DFT results

Compound, Case, Theory, Shortest central atom–ligand distance d(Pb–C) [Å], Longest Pb(center)–C(ligand) distance [Å], θ_min(C–Pb–C) [deg], Largest C–Pb–C bond angle [deg]
gaseous PbMe4⁺, "doublet, cation of: tetramethyllead", ωB97X-D3(BJ), 2.175, 2.659, 94, 120